## fluorinated monoclinic HfO2(-111), with 18.3 F per nm², reaction Hf* + 4 F* + Hacac(g) → Hf vacancy + HfF3(acac)(g) + HF(g) at a top Hf atom (originally bonded to already come out onto the surface, 6.3 Å from its site, and has 6 F), in a rebuilt form of the surface, 1.31 nm² cell
r2SCAN+rVV10 results
remark: this method missed its lab check on which materials etch; the surface has many rebuilt forms, and lower ones may exist; the surface is metastable, as it has a lower form
ΔE$_{overall}$ per atom removed: 2.55 eV

## (-111) face of β-ZrF$_4$, reaction Zr* + 4 F* + PMe3(g) → Zr vacancy + ZrF4(PMe3)(g) at a top Zr atom (originally bonded to 6 F), A = 1.80 nm² per surface cell
RPBE//r2SCAN+rVV10 results
remark: not checked against measurements
ΔE$_{overall}$ per atom removed: 0.01 eV

## clean surface of amorphous Al$_2$O$_3$, reaction Al* + 3 CH3COOH(g) → Al vacancy holding 3 H + Al(CH3COO)3(g) at a top Al atom (originally bonded to 3 O), A = 1.11 nm² per surface cell
r2SCAN+rVV10 results
remark: this method missed its lab check on which materials etch; one patch of a glass that a learned potential made
ΔE$_{overall}$ per atom removed: -3.18 eV

## bulk solid phase of In$_2$O$_3$ (space group Ia-3), etch reaction 1/2 In2O3(s) + 3 Hhfac(g) → In(hfac)3(g) + 1.5 H2O(g)
RPBE//r2SCAN+rVV10 results
remark: only r2SCAN+rVV10 has a lab check's verdict
ΔE$_{overall}$ per atom removed: -0.42 eV